Calculated properties

Mg2MoO5 (I4/mmm)
functional: r²SCAN
volume: 14.5 Å³/atom

Cr6Se2S7 (Pca21)
functional: r2SCAN+rVV10
volume: 17.2 Å³/atom